formula & symmetry & method & surface energy [J/m2] \\
\hline
orthorhombic GaNV$_{3}$ (001) & Cmcm & DFT-PBEsol & 2.42 \\
tetragonal RuV$_{2}$ (116) & I4/mmm & DFT (r2SCAN) & 3.23 \\